First-principles data

At the r²SCAN level, IrGd2O5 in Pnma, #62 shows a magnetic moment per atom of 0.00 Bohr magnetons per atom.
According to r2SCAN+rVV10, C5H4 in P21/m has a magnetic moment per atom of 0.00 Bohr magnetons per atom.
According to r2SCAN+rVV10, SiP2N4S in Pnma, #62 has a magnetic moment per atom of 0.00 Bohr magnetons per atom.
At the r²SCAN level, BaGeO6S in Cmcm, #63 shows a magnetic moment per atom of 0.00 Bohr magnetons per atom.
According to r2SCAN+rVV10, AlCu4P2 in Cm, #8 has a magnetic moment per atom of 0.00 Bohr magnetons per atom.
At the r²SCAN level, Pd3Mg2F15 in P-1, #2 (remark: the magnetic order is undecided) shows a magnetic moment per atom of 0.05 Bohr magnetons per atom.
According to r²SCAN, Zr3Ta2Ga2Si in Cmcm has a magnetic moment per atom of 0.00 Bohr magnetons per atom.
According to rev-vdW-DF2, Nb2CuBr2F12 in P-1, #2 (remark: the magnetic order is undecided) has a magnetic moment per atom of 0.05 Bohr magnetons per atom.
According to r2SCAN+rVV10, GaInPb2Te5 in Cm, #8 has a magnetic moment per atom of 0.00 Bohr magnetons per atom.
According to r²SCAN, GdAsO3 in Cm, #8 (remark: the magnetic order is undecided) has a magnetic moment per atom of 0.47 Bohr magnetons per atom.
According to r2SCAN+rVV10, Cr2InBS6 in Pna2_1, #33 has a magnetic moment per atom of 0.00 Bohr magnetons per atom.
According to r²SCAN, BeZn4O5 in P2_1, #4 has a magnetic moment per atom of 0.00 Bohr magnetons per atom.